compound & symmetry & system & theory & calculated band gap [eV] \\
\hline
Ag2PdSn (11-20) & P-6m2 & 6.0 Å thick film & DFT (PBEsol) & 0.00 \\
IrNi2 & I4/mmm & - & HSE12 & 0.00 \\